Calculated properties

the dissociation of adsorbed CHCNH2 into adsorbed CCNH2 and H on Co(0001) was studied in harmonic transition-state theory on r2SCAN+rVV10//rev-vdW-DF2 (remark: the same calculation in rev-vdW-DF2 missed its lab check on barriers), where its log10 k_fwd (s⁻¹) at 200 °C equals 2.4, its log10 k_fwd (s⁻¹) at 300 °C equals 4.4, its log10 k_fwd (s⁻¹) at 400 °C equals 5.8, its log10 of the reverse rate constant in s⁻¹ at 300 °C, per site at unit coverages equals 6.6 and its log10 of the fraction of gas-phase collisions with the surface that lead to reaction at 300 °C equals 0.0.
the elementary step CNH* → CN* + H* on the Al-terminated (110) surface of γ-TiAl was studied in optB88-vdW//rev-vdW-DF2 (remark: not checked against measurements), where its reaction energy E_rxn, non-interacting separate adsorbates equals -0.44 eV.
Within HSE06 hybrid DFT, Zn on Si's site in alpha-quartz SiO2 in P3221 (net spin 2 μB at charge +2 and 1 μB at charge +1) (remark: it has rearranged away from the named sites; the same atoms are lower as another defect; the spin is unsure; such energies were too low in their lab check) is found to have a vertical transition energy for radiative electron capture, initial charge state +2 of 6.22 eV and a vertical photoionization energy for hole emission from charge state +2 of 1.60 eV.
The reaction O-H* + MoO2Cl2 → O-MoO2Cl* + HCl at a full inhibitor layer of aniline (bound by aniline + OH* → C6H6N* + H2O; 2.7 per nm²) on OH-terminated amorphous TiO2 (4.1 OH nm⁻²) (1.46 nm² periodic slab, gas held at 10 Pa) was studied in transition-state theory on rev-vdW-DF2//r2SCAN+rVV10 (remark: not checked against measurements; one patch of a glass that a learned potential made; with estimated vibrations), where its log10 of the net rate per site in s⁻¹ at 250 °C, ignoring competing reactions equals 4.2, its log10 of the net rate per site in s⁻¹ at 400 °C, ignoring competing reactions equals 4.1 and its log10 of the net rate per site in s⁻¹ at 550 °C, ignoring competing reactions equals 3.8.
aqueous-phase Si–C bond cleavage by H2O in a Si(OH)3-CH3 cluster model of low-k organosilicate glass (direct mechanism in pure water, no adduct, 3 extra explicit H2O, alternative to the lowest-energy path found) was studied in LC-ωPBE-D3(BJ)/SMD//B3LYP-D4 (remark: this method missed its lab check), where its ΔG‡(25 °C, largest rise from reactants or any earlier minimum) equals 208.8 kJ mol⁻¹.
NO adsorbed on bare TiN(100) (coverage 0.86 per nm², intact) was studied in vdW-DF2, where its minimum N-Ti distance between adsorbate N and surface Ti equals 1.86 Å.
a free-standing (100) film of 7 cation layers cut from rock salt (Fm-3m) MgO (3×3 cell, bare, doped with 1 Ca for Mg per 79 Å² cell, dopants in the middle layers) was studied in r2SCAN+rVV10 (remark: not checked against measurements; the k-mesh can miss a band edge), where its average ionization potential of the two surfaces equals 5.47 eV, its mean of the top- and bottom-surface EAs equals 1.21 eV and its theoretical energy gap (counting any surface states) equals 4.3 eV.
Within ωB97M-V/SMD//B3LYP-D4 with no outer waters, the Ge(HO2)(OH)5²⁻ ion in water solution (octahedral, singlet, ligand bound by 1 O, protonated at O; ligand, in any protonation state: peroxide) is found to have an energy of the highest occupied molecular orbital of -8.744 eV, a LUMO eigenvalue (state may have diffuse character) of 0.868 eV, an implicit solvation energy of -923.9 kJ mol⁻¹ and a dipole moment (origin at the center of mass) of 4.36 D.
Within PBEsol (partly with r2SCAN force constants) + T-matrix and Boltzmann transport, Ge on C's site in C in Fd-3m (neutral, 1e20 defects/cm³) (remark: the same calculation in r2SCAN missed its lab check) is found to have a lattice thermal conductivity (T = 300 K, boundary mean free path Λb = 20 nm) of 64.5 W/(m K), a lattice thermal conductivity (T = 300 K, boundary mean free path Λb = 100 nm) of 173 W/(m K) and a lattice thermal conductivity (T = 300 K, boundary mean free path Λb = 1000 nm) of 326 W/(m K).
Interstitial F in W in Im-3m (under 1 bar each of HF and H2, if no compound forms) was studied in PBEsol on rescaled r2SCAN geometries (remark: not checked against measurements), where its log₁₀ ceq (dissolved F atoms per host atom, T = 100 °C) equals -81.2, its log₁₀ ceq (dissolved F atoms per host atom, T = 400 °C) equals -46.9 and its log₁₀ ceq (dissolved F atoms per host atom, T = 800 °C) equals -31.0.
An ordered monolayer of the aminosilane C8H21NSi (O-H* + R-SiMe2(NMe2) → O-SiMe2R* + HNMe2, R = butyl) on β-Si3N4(0001) with 6.0 OH and 6.0 NH per nm² (2 molecules per nm², 1 per cell) was studied in optB88-vdW on rev-vdW-DF2 geometries (remark: this kind of calculation missed its lab check; such changes were mostly too negative), where its surface-dipole contribution to the work function change on coating (vacuum-level step, no band bending) equals -1.11 eV.
substitutional Al on the Hf site in the TiN(111)/orthorhombic Hf0.5Zr0.5O2/TiN(111) stack with 5.6 extra O atoms per nm² (3.1 Å into the orthorhombic Hf0.5Zr0.5O2 from the electrode's terminating plane at interface 1, site bound to 7 O atoms, 6.3×10¹³/cm²) was studied in LAK (remark: one site in one model), where its ΔN_Bader of the electrode due to the defect (positive for electrons gained) equals -0.41 and its Bader effective charge of the Al atom (negative = electrons gained) equals 2.58 e.
Within DD-PBE0, one added water molecule (whole or as two hydroxyls) in amorphous In-Zn oxide (In:Zn = 5:1) (at a site beside a void where it rests at charge 0 as two hydroxyls, with O bonded to In at 2.14 Å, In at 2.16 Å, and O bonded to In at 2.29 Å, In at 2.29 Å, In at 2.34 Å, Fermi level at the conduction band minimum, against water vapour) (remark: a learned potential made the glass; not checked against measurements, and a related check on crystals missed; without dispersion; one site in one model; includes a lasting rearrangement of the glass) is found to have a charged-state formation energy (q = 0) of -0.91 eV.
Within transition-state theory on r2SCAN-D4//PBE0-D3(BJ), the gas-phase reaction RuF5 + SiH4 → RuHF4 + SiH3F (remark: not checked against measurements; the reactants first form a complex; oxidative addition wasn't searched) is found to have a log10 of the reaction frequency per molecule (s⁻¹) in 100 Pa of co-reactant at 400 °C of 6.4.
An In atom (bonded to 6 O at 2.13 to 2.38 Å) in amorphous In-Ga-Zn oxide (In:Ga:Zn = 5:1:3) (defect-free, quenched sample 1) was studied in HSE06 on r2SCAN geometries (remark: such values missed their lab check, which had only other elements; a learned potential made the glass), where its QCC C_Q for In-115 equals 197 MHz.
Within r2SCAN meta-GGA, an interstitial H2 molecule in a-InGaZnO of composition In:Ga:Zn = 2:1:3 (void-adjacent sites (mean), Fermi energy at the CB minimum, w.r.t. H2 gas) (remark: a learned potential made the glass; not checked against measurements) is found to have a ΔEf of undissociated H2 in the 0 charge state of 0.23 eV.
an extra Ge atom in amorphous Al2O3 (charge +2, Fermi level at mid-gap, mean over cells' lowest sites) was studied in r2SCAN meta-GGA (remark: not checked against measurements; a learned potential made the glass), where its solution energy relative to bulk Ge equals 1.55 eV and its solution energy with a gas-phase Ge atom as reference equals -2.33 eV.
Within HSE06 hybrid DFT, the (V_N–Fe_Ga) defect complex in hexagonal gallium nitride (charge +2, spin 2, about Cs symmetry, nucleus: Ga with 3 N at 1.87 to 1.88 Å, 3.66 Å from the atom with the most spin) (remark: the isotropic part lacks core polarization) is found to have a principal value of A(⁶⁹Ga) closest to zero of 2.25 MHz, a ⁶⁹Ga A-tensor eigenvalue of intermediate magnitude of 5.12 MHz and a gallium-69 hyperfine parameter along the principal axis of strongest coupling of 5.52 MHz.
Cd_Al in w-aluminum nitride (N↑ − N↓ equivalent to 1 μB at q = 0 and 0 μB at q = -1) was studied in HISS (remark: such values missed their lab check), where its E(q = 0, Req of q = -1) − E(q = 0, Req of q = 0) equals 0.67 eV, its S (q = 0, from the q = -1 geometry) equals 14, its ħω_eff, charge state q = 0, along the 0/-1 configuration coordinate equals 38 meV, its E(q = -1, Req of q = 0) − E(q = -1, Req of q = -1) equals 0.77 eV, its S (q = -1, from the q = 0 geometry) equals 15 and its ħω_eff, charge state q = -1, along the 0/-1 configuration coordinate equals 43 meV.
Within scalar-relativistic MP2, a single gas-phase pair of neutral B and Sr atoms (lowest electronic state found, head-on collision, vs. center-of-mass energy) (remark: not checked against measurements) is found to have a turning-point distance for a collision energy of 1000 eV of 0.372 Å and a turning-point distance for a collision energy of 3000 eV of 0.2242 Å.
undoped tetragonal HfO2 (P42/nmc) with charge-uncompensated vacancies on 1.56% of O sites (in-plane lattice fixed to that of the (111)-oriented polar phase under +2% biaxial strain, own lowest-energy orientation, Hf32O63 supercell) was studied in r2SCAN+rVV10 (remark: not checked against measurements; the tetragonal cell is distorted, and is tetragonal only on average), where its minimum pseudocubic lattice parameter equals 5.072 Å, its intermediate axis length of the pseudocubic unit cell equals 5.078 Å and its length of the longest pseudocubic cell edge equals 5.202 Å.
Hf0.5Zr0.5O2 with the monoclinic P21/c structure, Sc acceptors on 6.25% of the cation sublattice, O-site vacancies (1.56%) providing charge compensation (film constrained in plane to the (111) net of the polar phase, biaxially strained by +2%, own lowest-energy orientation, alloy modeled by one Hf15Zr15Sc2O63 SQS) was studied in r2SCAN+rVV10, where its mean Z* of Sc equals 3.90 e, its mean Z* of Hf equals 5.17 e, its mean Z* of Zr equals 5.25 e and its mean Z* of O equals -2.60 e.
Within DFT-LDA, wurtzite-type AlN with scandium substituted on 8.33% of the cation sites ((0001) film, -1% epitaxial strain, one Al44Sc4N48 SQS supercell, single-domain state) (remark: not checked against measurements) is found to have an e33 of 1.66 C/m², an e31 of -0.75 C/m², an e15 of -0.41 C/m² and an e31,f of -1.36 C/m².
An In atom (neighbours O at 2.10, 2.12, 2.17, 2.19 and 2.25 Å; nearest metal In at 3.24 Å; 2.22 Å from the defect) at an O vacancy (charge +1; the missing O was bonded to 2 In, 1 Ga and 1 Zn; nearest metals Zn at 1.9 Å, In at 2.2 Å, Ga at 2.4 Å, In at 2.6 Å and Zn at 3.1 Å) in amorphous In-Ga-Zn oxide (In:Ga:Zn = 2:1:2) was studied in HSE06 on r2SCAN geometries (remark: a learned potential made the glass; it may ionize in a larger cell; this form is never the stable one in HSE06), where its s-like net spin within the atom's PAW radius equals 0.022 electrons, its atomic p spin population (PAW sphere) equals 0.008 electrons and its d spin density integrated over the atom's PAW sphere equals 0.005 electrons.
Within HSE06 ΔSCF on r2SCAN geometries, an In atom (with a share of the trapped electrons; neighbours O at 2.15, 2.18, 2.19 and 2.20 Å; nearest metal In at 2.97 Å; 2.79 Å from the defect) at interstitial H (charge -1; as a hydroxyl; nearest metals In at 2.5 Å, In at 2.7 Å, In at 2.7 Å, In at 2.7 Å and In at 2.8 Å) in amorphous In-Ga oxide (In:Ga = 3:1) (remark: not checked against measurements; a learned potential made the glass; it may ionize in a larger cell; metals trap two of the electrons, and in HSE06 such forms are almost never as stable as charge +1; without the cell's charged background, about 0.2 eV higher per unit of positive charge) is found to have an In 3d chemical shift in binding energy, referenced to the average of all In sites in the defect-free film of -0.71 eV.
An O atom (bonded to 4 Zn; 3.06 Å from the defect) at interstitial H (charge -1; as a hydroxyl; nearest metals Zn at 2.4 Å, Zn at 2.5 Å, Zn at 2.5 Å, Zn at 2.6 Å and Zn at 2.7 Å) in a-InZnO (In:Zn = 1:5) was studied in LAK on r2SCAN geometries (remark: such values missed their lab check; a learned potential made the glass; metals trap two of the electrons, and in HSE06 such forms are almost never as stable as charge +1; includes a lasting rearrangement of the glass), where its ¹⁷O quadrupole coupling C_Q (eQV_zz/h) equals 1.01 MHz.
Ru(cyclo[C(CHCH3)CHCHCHCHCH])(CH2CHCHCH2)/Ru(10-11) was studied in r2SCAN+rVV10//rev-vdW-DF2 (remark: the same calculation in rev-vdW-DF2 missed its lab check; a bond is so stretched that an adsorbate may be little more than its pieces), where its ΔEf (vs. Ru(s), CH4(g), H2(g)) equals 9.01 eV.
A Ga atom (neighbours O at 1.81, 1.87, 1.99 and 2.08 Å; H at 1.59 Å; nearest metal Ga at 3.04 Å; 1.58 Å from the defect) at an O vacancy holding one H (charge -1; as H on metal; the missing O was bonded to 3 In and 1 Ga; nearest metals Ga at 1.7 Å, In at 1.8 Å, In at 2.5 Å, Ga at 3.6 Å and Ga at 3.7 Å) in amorphous In-Ga oxide (In:Ga = 1:1) was studied in r2SCAN meta-GGA (remark: such values missed their lab check; a learned potential made the glass; metals trap two of the electrons, and in HSE06 such forms are almost never as stable as charge +1; the sign means little, as η is near 1), where its gallium-71 quadrupolar coupling C_Q equals 15.5 MHz and its electric field gradient asymmetry parameter equals 0.92.
A C atom (bonded to 2 C and F; one of 2 alike) of gaseous hexafluorobutadiene (C4F6) (in the isolated-molecule limit) was studied in r2SCAN on r2SCAN+rVV10 geometries, where its Bader effective charge of carbon in the ground state equals 0.75 e and its Q_Bader of C (final state, incl. core-hole charge) equals -0.53 e.
the reaction MoOCl4* + Si* → MoOCl3* + SiCl* on Mo(110) precovered with 10.7 Si per nm² (1.12 nm² cell) was studied in r2SCAN+rVV10//rev-vdW-DF2 (remark: the same calculation in rev-vdW-DF2 missed its lab check on clean surfaces' barriers; the surface itself rearranges; an adsorbed state may be short-lived; it may split as it lands; a ligand has nearly left the adsorbed molecule; only an estimate, as no saddle converged), where its ΔE‡ from the separately adsorbed reactants equals 0.68 eV.
1T-Nb2CS2 in P-3m1 (r2SCAN structure) was studied in r2SCAN + Boltzmann transport with a constant mean free path (remark: this method missed its lab check; without dispersion, so weakly bound layers or chains may lie too far apart; so anisotropic that a polycrystal's value can lie far from the mean; numerically unsure, as it hardly conducts in one direction), where its Hall carrier density at 295 K from the absolute value of the average Hall coefficient equals 1.41 ×10²² cm⁻³.
Within B2GP-PLYP-D3(BJ)//ωB97X-D3(BJ), the AsCl2⁺ + H + 2e⁻ channel in electron ionization of gaseous AsHCl2 (remark: not checked against measurements) is found to have a thermodynamic threshold energy at 0 K of 11.27 eV.